With DFT-r2SCAN, we obtain for an In atom (bonded to 5 O; to 6 O without the defect; 2.79 Å from the defect) at an O vacancy holding one H (charge +1; as H on metal; the missing O was bonded to 2 In, 1 Ga and 1 Zn; nearest metals In at 2.0 Å, Zn at 2.2 Å, In at 2.8 Å, Ga at 3.3 Å and Ga at 3.5 Å) in melt-quenched amorphous InGaZnO₄ (quench rate 270 K/ps) (remark: not checked against measurements; a learned potential made the glass; includes a lasting rearrangement of the glass; without the cell's charged background, about 0.2 eV higher per unit of positive charge; with the core hole its sign may differ) an initial-state In 1s binding-energy shift (relative to its element's mean in the defect-free film) of 0.42 eV and an initial-state In 1s binding-energy shift (relative to the same atom without the defect) of 0.07 eV.